Q: What does PET-OMAD-S (machine-learned potential) give for CsKNa2Mg4P4 (space group I4mm)?
A: The average volume per atom is 24.8 Å^3/atom.

Q: What does mBEEF give for tetragonal Y4CGa2 (space group I4/mmm, #139)?
A: The E_form is -0.56 eV per atom.

Q: What does HSE06+D3(BJ) give for rhombohedral C3I3N3 (space group R-3c, #167)?
A: The B0 is 13 GPa.

Task: estimate the LDA (VWN) result for hexagonal FeRbI3 (space group P6_3/mmc, #194) (parallel spin configuration).
Answer: magnetization M 0.80 μB/atom

Task: estimate the DFT-PBEsol result for orthorhombic KCNS (+3% [100] uniaxial strain).
Answer: calculated minimum direct energy gap 4.077 eV

Q: What does DFT-HSE06 give for rhombohedral Sn3Ag4Se8 (space group R-3m, #166)?
A: The D(E) averaged from about 0.4 eV below to about 0.4 eV above EF is 0.120 states/eV per atom.

Q: What does PET-OMat-S (machine-learned potential) give for orthorhombic Al6Rh2CuCo2Ru (space group Pmm2, #25)?
A: The Hill shear modulus is 84.74 GPa, the isotropic Young's modulus in the Voigt–Reuss–Hill (VRH) scheme is 217.9 GPa, the Voigt-Reuss-Hill Poisson ratio ν_VRH is 0.286, the aggregate compressional wave velocity VP is 6.366 km s⁻¹, the polycrystalline transverse sound velocity is 3.485 km s⁻¹ and the Debye characteristic temperature from elastic data is 493.4 K.

Task: estimate the DFT-r2SCAN result for trigonal Al3InSbAs3 (space group P3m1, #156) (+1% biaxial strain parallel to (0001)).
Answer: direction-averaged hole mass mh (harmonic mean) 0.242 m_e, total energy per atom referenced to zero strain 2.273 meV atom⁻¹ and average of the two in-plane principal stresses (tension taken as positive) 1.403 GPa

Task: estimate the DFT-HSE06 result for orthorhombic Al6Tl4TiHf (space group Amm2, #38) (remark: doubtful: it includes the strain energy of another functional's geometry).
Answer: energy relative to the ordered I-42m structure -0.710 meV atom⁻¹

Q: What does MACE-MPA-0 (machine-learned potential) give for tetragonal NiCo4RhIr2 (space group P4/mmm, #123)?
A: The E_form is 0.05 eV per atom.

Task: estimate the DFT-HSE06 result for rhombohedral InAlMgSiO6 (space group R3, #146).
Answer: calculated minimum direct energy gap 5.603 eV and direction-averaged hole mass mh (harmonic mean) 1.995 m_e

Q: What does DFT-r2SCAN give for rhombohedral Al3FeZr2 (space group R-3m, #166) (parallel spin configuration)?
A: The average volume per atom is 16.9 Å^3/atom.

Q: What does DFT-HSE06 give for monoclinic Hg4ZnBeS2Se4 (space group Cm, #8)?
A: The ⟨d⟩ from the Be site to its 4 NNs is 2.200 angstrom.

Q: What does r2SCAN+SOC give for hexagonal V2CS (space group P6_3/mmc, #194)?
A: The D(E) averaged from about 0.2 eV below to about 0.2 eV above EF is 0.647 states/eV per atom.

Task: estimate the GFN1-xTB (tight binding) result for orthorhombic ordered Zr0.75Ti0.25Se2 (space group Cmmm, #65) (+3% [010] uniaxial strain).
Answer: total energy per atom referenced to zero strain 7.478 meV atom⁻¹ and uniaxial stress σ (positive in tension) 3.280 GPa

Task: estimate the DFT-HSE06 result for rhombohedral ZnGeO3 (space group R-3c, #167).
Answer: average electron effective mass 0.26 m_e